Simulation summary

TaAu3 (P-6m2, no. 187) | BEEF-vdW | volume 18.5 Å³/atom
La4Cu2LiZnSi4 (Imm2) | LDA (remark: doubtful: it includes the strain energy of another functional's geometry) | energy of formation -0.56 eV/atom
HfZr2Nb6Mo3 (Cmmm, no. 65) | GGA-PBEsol | density of states within about 0.4 eV of the Fermi level 1.163 states/eV per atom | shear modulus (Hill average) 47.98 GPa | Young's modulus (Hill average) 131.1 GPa | highest zone-centre vibration of the computed cell 234.9 cm⁻¹ | energy of mixing from HfNb2Mo and ZrNb2Mo in the P4/mmm structure 0.714 meV/atom | Poisson's ratio (Hill average) 0.366
GaAl3BAs5 (R3m, no. 160), (0001)-plane biaxial strain: +1.5%, cell clamped out of plane | r²SCAN | lowest optical phonon at the zone centre (negative if imaginary) 51.39 cm⁻¹
SrAgO2 (P4/mmm, no. 123), [001] axis strained uniaxially by -0.8% | GGA-PBEsol | density of states within about 0.2 eV of the Fermi level 0.159 states/eV per atom | mean Fermi velocity 8.061 10⁵ m/s | energy relative to the unstrained cell 0.390 meV/atom | uniaxial stress, positive in tension -1.080 GPa
PtAg5 (P-62m, no. 189) | GGA-PBEsol | bulk modulus 139 GPa
Pt5AlGe (P4/mmm, no. 123) | MS-PBEl | volume 15.3 Å³/atom
RhNiHg2 (P4/mmm, no. 123) | r²SCAN (remark: without LO-TO splitting) | top optical phonon 195 cm-1
Sr2ZnO2Br2 (C2/m) | AM05 (remark: without LO-TO splitting) | top optical phonon 675 cm-1
Mn2CoSn (F-43m, no. 216), [111] axis strained uniaxially by -2.4% | GGA-PBEsol (remark: doubtful) | volume 12.8 Å³/atom
stannite Cu2MnSnS4 (I-42m), +1.5% biaxial strain in the (110) plane | r²SCAN (remark: without LO-TO splitting) | top optical phonon 334 cm-1
CsIF (I4/mmm, no. 139) | GGA-PBEsol | calculated smallest direct gap 1.982 eV
Ba2Pd2SiGe5 (Amm2, no. 38) | PET-OMat-S (machine-learned potential) | energy of formation -0.54 eV/atom
barium sulphate (BaSO4) (I41/amd, no. 141) | LDA | energy of formation -2.52 eV/atom; vs experiment: BaSO4 (barite, Pnma): formation enthalpy = -1473 kJ/mol (298 K)
bismuth oxysulphide (Bi2O2S) (P-3m1, no. 164) | r²SCAN | energy of formation -1.03 eV/atom
HfAuZn2 (Fm-3m, no. 225) | vdW-DF-cx | volume 16.0 Å³/atom